DFT results

Formula & Space group & System & observed & Functional & Remark & Result \\
\hline
SrCaPtAl & R3m & gold-for-platinum substitution, 14.3% Au-doped & - & GGA-PBEsol & - & density of states within about 0.4 eV of the Fermi level 0.779 states/eV per atom \\
SrInP & Pnma & - & - & r2SCAN meta-GGA & - & density of states within about 0.4 eV of the Fermi level 0.172 states/eV per atom \\
Mg$_2$Rh$_5$CoB$_2$ & P4/mbm & zinc-for-magnesium substitution, site fraction 1/8 & - & GGA-PBEsol & - & density of states within about 0.4 eV of the Fermi level 0.569 states/eV per atom; spin polarisation near the Fermi level -34.81 %; net spin moment of the cell 10.92 μB; largest spin moment on one atom 2.033 μB \\
CoPtNi$_6$ & P$\bar{6}$m2 & - & - & r2SCAN meta-GGA & - & density of states within about 0.4 eV of the Fermi level 1.296 states/eV per atom; spin polarisation near the Fermi level -75.98 %; largest spin moment on one atom 2.096 μB \\
Sc$_2$Pt$_3$Sn & P$\bar{3}$m1 & - & - & GGA-PBEsol & - & density of states within about 0.4 eV of the Fermi level 0.485 states/eV per atom; shear modulus (Hill average) 26.55 GPa; Young's modulus (Hill average) 75.24 GPa; elastic constant C11 224.5 GPa; elastic constant C12 134.3 GPa; elastic constant C13 110.0 GPa \\
L12 Ni$_3$Fe & - & - & ordered moment = 2.97 μB (Cu3Au type (L1_2), for Fe, 298 K, neutron diffraction and magnetization) & r2SCAN+rVV10 & - & density of states within about 0.4 eV of the Fermi level 0.595 states/eV per atom; spin polarisation near the Fermi level -60.15 %; largest spin moment on one atom 3.199 μB \\
TiNi & P4/nmm & - & - & HSE06 hybrid DFT & - & density of states within about 0.4 eV of the Fermi level 0.749 states/eV per atom \\
Zr$_5$C$_3$Sn$_2$ & P$\bar{1}$ & - & - & HISS & - & density of states within about 0.4 eV of the Fermi level 0.240 states/eV per atom \\
CaAg$_2$SnGe & Cmcm & - & - & DFT-LDA & - & density of states within about 0.4 eV of the Fermi level 0.356 states/eV per atom \\
Pt$_2$Ag & I4/mmm & - & - & r2SCAN meta-GGA & - & density of states within about 0.4 eV of the Fermi level 0.994 states/eV per atom \\
MgCu$_6$Zn$_6$ & P6/mmm & neutral magnesium antisite on the zinc site (15-fold site), periodic cell with 39 atoms & - & DFT-LDA & - & density of states within about 0.4 eV of the Fermi level 0.281 states/eV per atom \\
ordered Hf$_{0.5}$Zr$_{0.5}$NbSn & I4mm & gallium-for-tin substitution (next to 4 Hf, 4 Nb and 1 Zr), site fraction 1/10 & - & r2SCAN+rVV10+SOC & - & density of states within about 0.4 eV of the Fermi level 0.592 states/eV per atom \\
InAu$_2$Sb & P$\bar{6}$m2 & neutral antimony antisite on the indium site, periodic cell with 32 atoms & - & r2SCAN-L & - & density of states within about 0.4 eV of the Fermi level 0.408 states/eV per atom \\
HfPtGa & P$\bar{6}$2c & tantalum-for-hafnium substitution, site fraction 1/12 & - & GGA-PBEsol & - & density of states within about 0.4 eV of the Fermi level 0.353 states/eV per atom \\
CoPtSe$_4$ & - & 2D form & - & HSEsol & - & density of states within about 0.4 eV of the Fermi level 0.316 states/eV per atom \\
Ta2W2S7Se & Cm & - & - & MS1 & - & density of states within about 0.4 eV of the Fermi level 0.284 states/eV per atom \\
Ca$_3$LaNi$_8$ & R3m & neutral calcium vacancy (next to 1 Ca, 3 La and 12 Ni), periodic cell with 36 atoms & - & GGA-PBEsol & - & density of states within about 0.4 eV of the Fermi level 0.818 states/eV per atom \\
TaCo$_2$ & Fd$\bar{3}$m & scandium-for-tantalum substitution, site fraction 1/8 & - & HSE12 & doubtful: the cells may be in different spin or electronic states, so their differences needn't come from the stated change & density of states within about 0.4 eV of the Fermi level 0.448 states/eV per atom; spin polarisation near the Fermi level 1.02 %; net spin moment of the cell 36.03 μB; largest spin moment on one atom 2.241 μB \\
Zr$_2$Ni$_2$Ag & P4/mbm & - & - & optPBE-vdW & - & density of states within about 0.4 eV of the Fermi level 0.794 states/eV per atom \\
IrRhCoAl$_3$ & P4mm & platinum-for-iridium substitution, site fraction 1/4 & - & optPBE-vdW & - & density of states within about 0.4 eV of the Fermi level 0.373 states/eV per atom; spin polarisation near the Fermi level 11.17 %; net spin moment of the cell 1.639 μB; largest spin moment on one atom 0.504 μB \\
Ta$_2$Au & Fmmm & zirconium-for-tantalum substitution, 12.5% Zr-doped & - & GGA-PBEsol & - & density of states within about 0.4 eV of the Fermi level 0.731 states/eV per atom \\
Sr$_2$CoAuN & P4/mmm & neutral cobalt antisite on the gold site, periodic cell with 30 atoms & - & GGA-PBEsol & - & density of states within about 0.4 eV of the Fermi level 0.525 states/eV per atom; spin polarisation near the Fermi level -18.41 %; net spin moment of the cell 1.353 μB; largest spin moment on one atom 1.484 μB \\
TaSi6C7 & R3m & Ge substituting for C (site 7 of 7), 3.57% Ge & - & GGA-PBEsol & - & density of states within about 0.4 eV of the Fermi level 0.175 states/eV per atom \\
Au3Cu5Sn8 & P-3m1 & neutral Cu-on-Au antisite (site 1 of 2), 48-atom cell & - & SG4 & - & density of states within about 0.4 eV of the Fermi level 0.350 states/eV per atom \\